First-principles data

formula, system, method, remark, direction-averaged optical permittivity
Hf₀.₇₅Zr₀.₂₅O₂:Ba (6.25 cat%) in the monoclinic P21/c phase with compensating V_O on 3.12% of sites, "stress-free, one quasi-random Hf23Zr7Ba2O62 cell", HSE, not checked against measurements, 4.29
"HfO₂ in the polar orthorhombic Pca2_1 structure with Y replacing 12.5% and Ge replacing 6.25% of the cations, charge-balanced by vacancies on 3.12% of the O sites", "stress-free, one quasi-random Hf26Y4Ge2O62 cell", GGA-PBEsol, not checked against measurements, 4.94
tetragonal (P42/nmc) HfO2 with Y on 6.25% of the cation sites and Mo on 3.12% of the cation sites, "stress-free, one quasi-random Hf29Y2MoO64 cell", r2SCAN+rVV10, "not checked against measurements; the cell is held, and may deform if free", 4.79
polar orthorhombic HfO₂ (space group Pca2_1) with 9.38% of the cations replaced by Y and 9.38% by V, "stress-free, one quasi-random Hf26Y3V3O64 cell", LDA, not checked against measurements, 5.51
"ZrO₂:Ce (space group P42/nmc, 12.5 at.% Ce on a cation basis, dopants successively filling neighboring cation planes ⊥ the polar phase's a axis)", "stress-free, Zr28Ce4O64 cell", LDA, not checked against measurements, 5.90
polar orthorhombic (Pca21) Hf0.75Zr0.25O2 with Ti on 6.25% of the cation sites, "stress-free, one quasi-random Hf23Zr7Ti2O64 cell", HSE, not checked against measurements, 4.56
tetragonal polymorph of HfO₂ (P42/nmc) with 3.12% of its cation sites taken by Si and 3.12% by Ce, "stress-free, one quasi-random Hf30SiCeO64 cell", r2SCAN+rVV10, "not checked against measurements; the tetragonal cell is distorted, and is tetragonal only on average", 4.75
tetragonal polymorph of HfO₂ (P42/nmc) with 3.12% of its cation sites taken by Ca and 3.12% by Mo, "stress-free, one quasi-random Hf30CaMoO64 cell", r²SCAN, "not checked against measurements; the tetragonal cell is distorted, and is tetragonal only on average", 4.75
"HfO₂:Se in the polar Pca21 orthorhombic phase, 1.56% anion-site substitution", "stress-free, Hf32O63Se cell", GGA-PBEsol, not checked against measurements, 5.29